DFT results

r²SCAN+rVV10 gives Sc₂SnO₅ (#15) (NM calculation) a volume of 12.1 Å³ per atom.
r²SCAN+U gives the (0001) surface of ilmenite-type MnGeO₃ (#148) an ionization potential of 4.53 eV.
HSEsol predicts that cubic Cs₂AgSbCl₆ has a computed least direct gap of 3.18 eV, a computed band gap with spin-orbit coupling of 2.01 eV, a density of 3.96 g/cm³ and an energy above competing phases of -5 meV/atom.
r²SCAN+rVV10 predicts that Sn₃As₂ (#166) (NM calculation) has an energy of formation of -0.06 eV per atom.
r²SCAN gives the (201) surface of Pa₂ZnSi₂ (#127) a surface energy of 1.53 J/m².
r²SCAN+rVV10 gives ordered CuTe₀.₂S₀.₈ (#160) an energy of formation of -0.22 eV per atom.
r²SCAN+U predicts that Co₅AsO₈ (#12) has a net moment of 0.00 μB per atom.
r²SCAN gives FeGa₃N₄ (#156) a largest atomic moment of 3.37 μB, a magnetisation of 0.00 T and a lead of parallel spins over the best other order of -511 meV per magnetic atom.
r²SCAN+rVV10 gives CrSeBr (#59) an energy of formation of -0.94 eV per atom.
r²SCAN predicts that CaAgTe₂ (#14) has a volume of 28.2 Å³ per atom.
r²SCAN gives YAuRu₂O₆ (#14) a net moment of 0.00 μB per atom.
r²SCAN gives HfNbSi₂ (#51) a volume of 16.1 Å³ per atom.
r²SCAN predicts that the (110) surface of SrPdSi (#198) has a surface energy of 1.09 J/m².
HSE gives CO₂ (#4) a computed least direct gap of 7.31 eV.
r²SCAN+rVV10 gives HfCoPdSn (#216) a net moment of 0.00 μB per atom.
r²SCAN predicts that Mn₂ZnAs₂ (#72) has a bulk modulus of 50 GPa.
r²SCAN+U gives Cs₄Cu₄MgCoAlF₂₄ (#10) a net moment of 0.00 μB per atom.
r²SCAN gives the (110) surface of Ni₁₂Al₁₁Si (#123) (NM calculation) a surface energy of 1.70 J/m².
r²SCAN+DMFT at 600 K with a fixed double counting, paramagnetic gives CoNi₂B (#62) (double counting: fixed, bands: r2scan, kelvin: 600) a paramagnet's gap by DMFT of 0.0 eV, a paramagnet's largest lasting local moment along one axis by DMFT of 0.58 μB and a largest instantaneous local moment along one axis by DMFT of 1.49 μB.
r²SCAN gives Fe₆CoRh₄Ga (#10) an energy of formation of -0.28 eV per atom.
r²SCAN+rVV10 predicts that ZnMn₂SiS₅ (#5) has a volume of 20.9 Å³ per atom.
r²SCAN gives Co5Pd3 (P4/mmm) an energy of formation of 0.06 eV per atom.
HSEsol gives Na₆Li₅Cu₃SnTe₉ (#20) an energy of formation of -0.81 eV per atom.
r²SCAN predicts that TiRe (#221) has an energy of formation of -0.43 eV per atom.